r2SCAN+rVV10 predicts that Ca2SeI2 in R-3m has a density-of-states mass of conduction electrons of 2.9 m0, a conduction band effective density of states Nc at 300 K of 1.3e+20 per cm³, an energy separation to the next conduction band of 1.48 eV, an effective mass of a hole (m*h) of 1.0 m0, a density of states effective mass of holes of 1.3 m0 and an effective density of states in the valence band at 300 K of 3.7e+19 per cm³.